Calculated properties

Task: estimate the r²SCAN with semicore states result for an O atom (bonded to 1 Ga and 3 Zn at 1.93 to 2.36 Å) in low-density non-crystalline InGaZnO4 (mass density 5.53 g/cm³) (quenched, defect-free, sample ID 5) (remark: such values missed their lab check; a learned potential made the glass).
Answer: C_Q(¹⁷O) 3.63 MHz